Calculated properties

Ru2Co3, slab cut parallel to the (100) plane, ≈11-Å-thick layer, film plane {211} in the underlying cubic frame
functional: r2SCAN
mean density of states in a window of roughly ±0.2 eV centred on E_F: 1.052 states/eV per atom
spin polarization P close to the Fermi level: -5.70 %
largest atomic spin magnetic moment: 1.965 μB

tetragonal InSn3Se4 (P4/mmm, #123), (1 1 0) surface plane, 11.8 Å slab
functional: HSE03
remark: doubtful: the cells may differ in a second way, such as a distortion that only some of them made, so their differences needn't come from the stated change
mean density of states in a window of roughly ±0.2 eV centred on E_F: 0.144 states/eV per atom

tetragonal Ti3RuPd4 (P4/mmm, #123), (1 1 0) surface plane, 4.5 Å slab
functional: HSE06
mean density of states in a window of roughly ±0.2 eV centred on E_F: 0.487 states/eV per atom

MgHfZn, slab cut parallel to the (100) plane, t ≈ 8 Å, outermost Mg atoms replaced with In
functional: v2-sregTM
mean density of states in a window of roughly ±0.2 eV centred on E_F: 0.751 states/eV per atom

cubic VCr (Fd-3m, #227), (1 1 1) surface plane, 10.0 Å slab
functional: HSE06
mean density of states in a window of roughly ±0.2 eV centred on E_F: 0.853 states/eV per atom

cubic Ni3Sb (Pm-3m, #221), (1 1 1) surface plane, 6.4 Å slab
functional: PBEsol
remark: doubtful: the average over energy may be far from the value at the Fermi level itself, and can even change the other way
mean density of states in a window of roughly ±0.2 eV centred on E_F: 0.752 states/eV per atom

hexagonal Ir3Co (P-6m2, #187), (11-20) surface plane, 5.4 Å slab
functional: optB88-vdW
mean density of states in a window of roughly ±0.2 eV centred on E_F: 1.538 states/eV per atom
spin polarization P close to the Fermi level: -11.85 %
largest atomic spin magnetic moment: 1.770 μB

Mg4Pt2GaGe (P-6m2), (11-20) surface, 10.9 Å film
functional: HSE06
remark: doubtful
mean density of states in a window of roughly ±0.2 eV centred on E_F: 0.299 states/eV per atom

orthorhombic CaLa2Zn (Immm, #71), (0 0 1) surface plane, 6.1 Å slab
functional: r2SCAN
remark: doubtful
mean density of states in a window of roughly ±0.2 eV centred on E_F: 1.547 states/eV per atom

La4AuAg2Ga (R-3m), (11-20) surface, 7.9 Å film
functional: PBEsol
mean density of states in a window of roughly ±0.2 eV centred on E_F: 1.040 states/eV per atom

cubic Y6Al2N (Fm-3m, #225)
functional: r2SCAN+SOC
mean density of states in a window of roughly ±0.2 eV centred on E_F: 0.789 states/eV per atom

tetragonal Pd4P (I4_1/a, #88), (0 0 1) surface plane, 8.3 Å slab
functional: PBEsol
mean density of states in a window of roughly ±0.2 eV centred on E_F: 0.482 states/eV per atom

tetragonal Mg3ScNi4 (P4/mmm, #123)
functional: BLYP
mean density of states in a window of roughly ±0.2 eV centred on E_F: 0.576 states/eV per atom

TaIr2Cu (I4/mmm)
functional: mBEEF
mean density of states in a window of roughly ±0.2 eV centred on E_F: 0.520 states/eV per atom
avg. Fermi velocity v_F: 5.341 10⁵ m/s

NiCuAl2 (R3m)
functional: HSE06
mean density of states in a window of roughly ±0.2 eV centred on E_F: 0.287 states/eV per atom
avg. Fermi velocity v_F: 7.412 10⁵ m/s

cubic Ba2Sr6Au (Fm-3m, #225), (1 1 1) surface plane, 21.1 Å slab
functional: HSE06
remark: doubtful
mean density of states in a window of roughly ±0.2 eV centred on E_F: 1.089 states/eV per atom